Ca6Pt2O (space group P21/c) by r2SCAN → resistivity times mean free path along worst axis 52.0 ×10⁻¹⁶ Ω m²
potassium platinum germanide (KPt4Ge4) (space group I422) by r2SCAN → resistivity times mean free path along worst axis 39.5 ×10⁻¹⁶ Ω m²